Computed values

1. one Se atom on free-standing monolayer 1H-WSe2 with two Se vacancies, one in each face and as close as they can be, atom at the site where it lands: r²SCAN+rVV10 distance from the sheet's mid-plane 1.83 Å, Bader charge of Se -0.56 e, magnetic moment in the PAW sphere of Se 0.00 μB, shortest distance from the guest Se to the sheet's W 2.50 Å, largest displacement of an atom of the sheet 0.19 Å, net spin moment 0.00 μB